DFT results

rev-vdW-DF2 run on clean rutile GeO2(110) slab, ordered monolayer of the amine C18H39N (R-NH2 → RNH2*, R = octadecyl), areal density 2.8 nm⁻², 1-molecule supercell (remark: this kind of calculation missed its lab check; sensitive to the slab's thickness; such changes were mostly too negative) finished: change in work function on coating (the step in the vacuum level, with no band bending) = -2.76 eV
optB88-vdW on rev-vdW-DF2 geometries run on clean rutile TiO2(110) slab, ordered monolayer of the carboxylic acid C12H24O2 (R-COOH → RCOO* + H*, R = undecyl, H* on a surface anion), areal density 2.61 nm⁻², 1-molecule supercell (remark: this kind of calculation missed its lab check; sensitive to the slab's thickness; such changes were mostly too negative) finished: change in work function on coating (the step in the vacuum level, with no band bending) = -1.46 eV
optB88-vdW on rev-vdW-DF2 geometries run on bare Co(0001), ordered monolayer of the alkyne C12H5F17 (R-C≡CH → RCC* + ½ H2, R = 1H,1H,2H,2H-perfluorodecyl), 2.72 molecules per nm², 1 per cell (remark: this kind of calculation missed its lab check; such changes were mostly too negative; noisy by about 0.05 eV) finished: change in work function on coating = 0.38 eV
rev-vdW-DF2 run on bare α-Al2O3(1-102), ordered monolayer of the amine C8H19N (R-NH2 → RNH2*, R = octyl), 4.11 molecules per nm², 1 per cell (remark: this kind of calculation missed its lab check; such changes were mostly too negative) finished: change in work function on coating (the step in the vacuum level, with no band bending) = -2.19 eV
BEEF-vdW on rev-vdW-DF2 geometries run on (-111) face of bare monoclinic ZrO2, ordered monolayer of the thiol C4H10S (R-SH → RS* + H*, R = butyl, H* on a surface anion), areal density 4.51 nm⁻², 2-molecule supercell (remark: this kind of calculation missed its lab check; such changes were mostly too negative; protons moved, so the layer isn't quite the equation's product) finished: change in work function on coating (the step in the vacuum level, with no band bending) = -1.32 eV
BEEF-vdW on rev-vdW-DF2 geometries run on bare Ta(110), ordered monolayer of the phosphonic acid C18H39O3P (R-PO(OH)2 → RPO3* + H2, R = octadecyl), 4.35 molecules per nm², 1 per cell (remark: this kind of calculation missed its lab check; such changes were mostly too negative) finished: change in work function on coating = -2.04 eV
r2SCAN+rVV10 on rev-vdW-DF2 geometries run on adsorbate-free Pd(111) surface, ordered monolayer of the carboxylic acid C19H38O2 (R-COOH → RCOO* + ½ H2, R = octadecyl), areal density 5.09 nm⁻², 1-molecule supercell (remark: this kind of calculation missed its lab check; r2SCAN+rVV10's magnetism here may be an artefact; such changes were mostly too negative) finished: change in work function on coating = -1.30 eV
r2SCAN+rVV10 on rev-vdW-DF2 geometries run on bare monoclinic HfO2(001), ordered monolayer of the thiol C7H8S (R-SH → RS* + H*, R = benzyl, H* on a surface anion), 3.79 molecules per nm², 2 per cell (remark: this kind of calculation missed its lab check; such changes were mostly too negative; the surface may rebuild to a lower form) finished: change in work function on coating (the step in the vacuum level, with no band bending) = -1.21 eV
r2SCAN+rVV10 on rev-vdW-DF2 geometries run on bare Ga2O3(010) in its β phase, ordered monolayer of the sulfonic acid C6H6O3S (R-SO3H → RSO3* + H*, R = phenyl, H* on a surface anion), areal density 2.91 nm⁻², 2-molecule supercell (remark: this kind of calculation missed its lab check; such changes were mostly too negative) finished: change in work function on coating (the step in the vacuum level, with no band bending) = -0.82 eV
optB88-vdW on rev-vdW-DF2 geometries run on adsorbate-free GaN(10-10), ordered monolayer of the phosphonic acid C10H6F17O3P (R-PO(OH)2 → RPO3H* + H*, R = 1H,1H,2H,2H-perfluorodecyl, H* on a surface anion), areal density 2.43 nm⁻², 2-molecule supercell (remark: this kind of calculation missed its lab check; such changes were mostly too negative; protons moved, so the layer isn't quite the equation's product) finished: change in work function on coating (the step in the vacuum level, with no band bending) = 1.29 eV
BEEF-vdW on rev-vdW-DF2 geometries run on hexagonal 4H-SiC(0001) with one OH per top-layer Si, ordered monolayer of the silanetriol C11H27NO3Si (O-H* + R-Si(OH)3 → O-Si(OH)2R* + H2O, R = 11-aminoundecyl), areal density 3.49 nm⁻², 2-molecule supercell (remark: this kind of calculation missed its lab check; on the hexagonally stacked one of this polytype's two terraces; such changes were mostly too negative; the silanes aren't cross-linked; the uncoated slab has two close forms, which differ in work function) finished: change in work function on coating (the step in the vacuum level, with no band bending) = 0.30 eV
BEEF-vdW on rev-vdW-DF2 geometries run on adsorbate-free NiAl(110), ordered monolayer of the sulfonic acid C6H6O3S (R-SO3H → RSO3* + ½ H2, R = phenyl), areal density 4.33 nm⁻², 2-molecule supercell (remark: this kind of calculation missed its lab check; such changes were mostly too negative) finished: change in work function on coating = -2.59 eV